* Au2GeS3 [Cmc21]: DFT-r2SCAN E_form -0.2 eV atom⁻¹
* ThTeO5 [Immm]: an optimally tuned hybrid with spin-orbit coupling calculated energy gap 4.5 eV
* LiMg2Zn2P3 [Cm]: DFT-r2SCAN E_form -0.6 eV atom⁻¹
* Co2UO6 [P-31m]: DFT-r2SCAN ρ_calc 8.08 g/cm3, energy above the lowest-energy combination of other phases 21 meV/atom, atomization energy per atom 5.70 eV atom⁻¹